First-principles data

Compound	Space group	System	experiment	Theory	Remark	Computed energy band gap [eV]
Cu2ZnSnSe2Te2	C2	+1.5% uniaxial strain along [001]	-	r²SCAN	doubtful: the gap is so narrow that the bands may be crossed or inverted	0.1
LaYSbBi	R3m	+2% uniaxial strain parallel to [11-20]	-	HISS+SOC	-	0.0
rock-salt GaTe	Fm-3m	+0.5% uniaxial strain parallel to [110]	unstrained GaTe (layered, C2/m): band gap = 1.66 eV (300 K)	HSE06	-	0.0
C$_{5}$H$_{3}$ClN$_{2}$O$_{2}$	P1	at 4 GPa	-	LDA	-	2.2
orthorhombic C6H18AlCl3N2	Pnma	-1% [100] uniaxial strain	-	rVV10	-	5.7
Sc$_{5}$Sb$_{4}$Se	I4/m	+0.75% uniaxial strain parallel to [100]	-	r²SCAN	-	0.0
Ag$_{2}$RbCsSSe	Amm2	-	-	HSE06	-	2.6
In$_{3}$Ni$_{2}$	P-3m1	-2.4% uniaxial strain parallel to [0001]	-	SG4	-	0.0
Hf3ZrSe3Te5	P3m1	at 1 GPa	-	N12-SX	-	0.0
TiTa	P4/nmm	+3% biaxial strain parallel to (100)	-	HSE06	-	0.0
CrTi$_{2}$ScO$_{6}$	R3	-	-	HSE06	doubtful	1.6
Li$_{8}$TeSe$_{3}$O$_{16}$	P2	-	-	GW (G₀W₀@r2SCAN)	-	5.3
C$_{11}$H$_{7}$N	P2$_{1}$	+0.75% biaxial strain parallel to (001)	-	SCC-DFTB+LJ (tight binding)	-	3.1
Zn$_{2}$Sn$_{2}$SeTe$_{3}$	P3m1	-	-	PBE0	-	1.6
CuPtPTe$_{2}$	Cmc2$_{1}$	+2% biaxial strain parallel to (100)	-	HSE06	-	0.0
In$_{2}$PdNi	Pmm2	-	-	HSE06	-	0.0